Computed values

- tetragonal Cd₅OTe₄ [I4̄m2]: GGA-PBEsol mean atomic volume 29.2 Å³ per atom
- rhombohedral Zn₃MoO₆ [R3]: OFR2 harmonic average of the effective mass of holes over crystal directions 0.967 mₑ
- orthorhombic TaWMo [Amm2]: GGA-PBEsol enthalpy of formation -0.12 eV/atom
- In5PAs2Sb2 [Imm2]: HSE computed energy gap 0.28 eV
- tetragonal ZrTiSi [P4/nmm]: PET-OMat-S (machine-learned potential) (remark: without LO-TO splitting) highest phonon wavenumber at q = 0 (without LO–TO splitting) 332 cm-1
- Mn3CoNi2 [P4/mmm]: GGA-PBEsol length of lattice vector a 2.869 Å, unit-cell parameter c 8.488 Å, calculated density 8.109 g/cm³, mean distance to the closest neighbouring atom 2.467 Å, mean bond length at the Co site for 8-fold coordination 2.456 Å
- HfRh2Cu [Fm-3m]: HSE (remark: without LO-TO splitting) highest phonon wavenumber at q = 0 (without LO–TO splitting) 180 cm-1
- tetragonal Zr₂Tl [I4/mmm]: r²SCAN average DOS within approximately ±0.2 eV of the Fermi level 0.728 states/eV per atom, average electron speed at the Fermi level 3.636 10⁵ m/s
- SrMgAsBr [P4/nmm]: DFT-LDA (remark: doubtful: it includes the strain energy of another functional's geometry) enthalpy of formation -1.38 eV/atom
- trigonal Be₄CdZn₃Te₈ [P3m1]: HLE16 me* 0.26 mₑ
- orthorhombic Ba₈SbAs₃ [Amm2]: SevenNet-l3i5 (machine-learned potential) enthalpy of formation -0.87 eV/atom
- orthorhombic Nb [Fddd], at 6 GPa: HSE computed energy gap 0.00 eV [measured: Nb (phase not stated) at ambient pressure: band gap = 0 eV (a metal, no gap)]
- orthorhombic Rb₂NaKH₄ [Cmmm]: DFT-LDA mean atomic volume 20.8 Å³ per atom
- rhombohedral InGaZnO₄ [R3m], +2% [0001] uniaxial strain: PBEsol0 computed energy gap 3.53 eV [measured: unstrained InGaZnO4 (R-3m): band gap = 3.5 eV (single crystal)]
- rhombohedral MgY₂Te₄ [R3̄m], in the unit cell of MgBi₂Te₄: r2SCAN+D3(BJ) lowest zone-center optical phonon frequency (negative if imaginary) 32.45 cm-1
- MgBe2ZnS4 [P-42m]: GGA-PBEsol harmonic average of the effective mass of holes over crystal directions 0.507 mₑ, Voigt–Reuss–Hill shear modulus 37.40 GPa, Young's modulus (Voigt–Reuss–Hill average) 97.12 GPa, C11 109.7 GPa, C12 62.09 GPa, C13 63.61 GPa